In2P3N5 [I-4m2, No. 119], P = 2 GPa by hybrid DFT (HSE06) → lowest zone-center optical phonon frequency (negative if imaginary) -447.2 1/cm